amorphous Sb28Se47Si20Te5 was studied in r2SCAN (remark: a learned potential made the glass), where its total dielectric constant (electronic + ionic) equals 14.4. amorphous La51Ti35Lu14 oxide was studied in r2SCAN (remark: a learned potential made the glass), where its total dielectric constant (electronic + ionic) equals 21.3. amorphous Al0.58Hf0.31Ti0.11O1.71 was studied in r2SCAN with HSE06's shift (remark: a learned potential made the glass), where its calculated optical band gap (Tauc) equals 4.28 eV and its refractive index (633 nm) equals 1.911. Within r2SCAN+rVV10, amorphous Si0.92Al0.08OxNy (N/(N+O) = 0.25) (remark: a learned potential made the glass) is found to have a mass density ρ_m of 2.572 g cm⁻³, a Young's modulus of 114 GPa, a mean cationic coordination number ⟨CN⟩ of 3.99, an average bond length of 1.669 Å and a formation energy of -2.41 eV atom⁻¹. Within a learned potential, amorphous As20Ge25S55 is found to have a ρ_mass of 3.035 g cm⁻³, an atomic density of 36.00 atoms/nm³ and an average number of nearest neighbors per atom of 2.693. amorphous As40Se27Te33 was studied in r2SCAN with HSE06's shift (remark: a learned potential made the glass), where its refractive index (1550 nm) equals 3.668. amorphous Zn0.39Si0.3W0.2In0.11O1.755 was studied in r2SCAN with HSE06's shift (remark: a learned potential made the glass), where its calculated optical band gap (Tauc) equals 4.35 eV and its refractive index (633 nm) equals 1.778. Within r2SCAN+rVV10, amorphous Zn0.56Ge0.24W0.2O1.64 (remark: a learned potential made the glass) is found to have a mass density ρ_m of 5.607 g cm⁻³, a Young's modulus of 65.2 GPa, a mean cationic coordination number ⟨CN⟩ of 4.49, an average bond length of 1.904 Å and a formation energy of -1.83 eV atom⁻¹. Within r2SCAN with HSE06's shift, amorphous Si0.6B0.4O1.8 (remark: a learned potential made the glass) is found to have a calculated optical band gap (Tauc) of 8.31 eV and a refractive index (633 nm) of 1.466. Within r2SCAN+rVV10, amorphous Si0.4Al0.3Y0.3O1.7 (remark: a learned potential made the glass) is found to have a mass density ρ_m of 3.557 g cm⁻³, a Young's modulus of 100 GPa, a mean cationic coordination number ⟨CN⟩ of 4.92, an average bond length of 1.960 Å and a formation energy of -3.32 eV atom⁻¹. amorphous Si0.69B0.18Zr0.13OxNy (N/(N+O) = 0.58) was studied in r2SCAN+rVV10 (remark: a learned potential made the glass), where its mass density ρ_m equals 3.043 g cm⁻³, its Young's modulus equals 139 GPa, its mean cationic coordination number ⟨CN⟩ equals 4.04, its average bond length equals 1.755 Å and its formation energy equals -1.80 eV atom⁻¹. Within r2SCAN, amorphous Ti0.7N0.3 (remark: a learned potential made the glass) is found to have a mass density ρ_m of 4.724 g cm⁻³, an average number of nearest neighbors per atom of 10.7, an average bond length of 2.658 Å and a formation energy of -1.00 eV atom⁻¹. Within r2SCAN, amorphous S14Sb40Se46 (remark: a learned potential made the glass) is found to have a total dielectric constant (electronic + ionic) of 27.0. Within r2SCAN, amorphous Zn0.42Ge0.3W0.2In0.08O1.74 (remark: a learned potential made the glass) is found to have a total dielectric constant (electronic + ionic) of 10.8. Within r2SCAN with HSE06's shift, amorphous Al50Si28Y12B10 oxynitride with 50% N (remark: a learned potential made the glass) is found to have a calculated optical band gap (Tauc) of 4.58 eV and a refractive index (633 nm) of 1.893. Within r2SCAN, amorphous La0.7Ti0.18Zr0.12O1.65 (remark: a learned potential made the glass) is found to have a total dielectric constant (electronic + ionic) of 24.7. Within r2SCAN+rVV10, amorphous Nb0.5La0.3Al0.2O2 (remark: a learned potential made the glass) is found to have a mass density ρ_m of 4.949 g cm⁻³, a Young's modulus of 72.2 GPa, a mean cationic coordination number ⟨CN⟩ of 5.92, an average bond length of 2.148 Å and a formation energy of -3.22 eV atom⁻¹. amorphous As29S71 was studied in a learned potential, where its ρ_mass equals 2.699 g cm⁻³, its atomic density equals 36.53 atoms/nm³ and its average number of nearest neighbors per atom equals 2.286. Within r2SCAN, amorphous B6Co8Fe76Y10 (remark: a learned potential made the glass) is found to have a mass density ρ_m of 7.088 g cm⁻³, an average number of nearest neighbors per atom of 12.2, an average bond length of 2.641 Å and a formation energy of 0.0926 eV atom⁻¹. Within r2SCAN with HSE06's shift, amorphous Zr0.5Pb0.4Ti0.1O1.6 (remark: a learned potential made the glass) is found to have a calculated optical band gap (Tauc) of 3.32 eV and a refractive index (633 nm) of 2.344. amorphous La65Si22Al13 oxide was studied in HSE06 (remark: a learned potential made the glass), where its calculated electronic gap counting tail states equals 5.32 eV. amorphous Sb32Ga20Ge10Te38 was studied in r2SCAN with HSE06's shift (remark: a learned potential made the glass), where its refractive index (1550 nm) equals 4.704. Within r2SCAN with HSE06's shift, amorphous SiOxNy (N/(N+O) = 0.58) (remark: a learned potential made the glass) is found to have a calculated optical band gap (Tauc) of 5.07 eV and a refractive index (633 nm) of 1.831. Within r2SCAN, amorphous Si0.52La0.35Al0.13O1.76 (remark: a learned potential made the glass) is found to have a total dielectric constant (electronic + ionic) of 11.3.